Computed values

[r2SCAN+SOC] Pd2PtAg in R3m: orbital moments (spins along c, Pt) = 0.053 μB, orbital moments (spins along a, Pt) = 0.109 μB
[r2SCAN+SOC] Fe2Pd3Cu3 in No. 71: orbital moments (spins along b, Fe) = 0.042 μB, orbital moments (spins along c, Fe) = 0.064 μB
[r2SCAN+SOC] TiAg4 in No. 87: orbital moments (spins along c, Ti) = -0.001 μB, orbital moments (spins along a, Ti) = 0.009 μB
[r2SCAN+SOC] Sc4CoRh2Zn in No. 166: orbital moments (spins along [0.50 1 0.20], Co) = 0.048 μB, orbital moments (spins along [0.50 1 0.20], Rh) = 0.004 μB